According to revPBE, a sheet of CuCoSeTe (remark: doubtful: it includes the strain energy of another functional's geometry) has a formation energy of -0.06 eV per atom. At the PW91 level, Pt$_3$SSe$_5$ (No. 156) (remark: doubtful: it includes the strain energy of another functional's geometry) shows a formation energy of -0.37 eV per atom.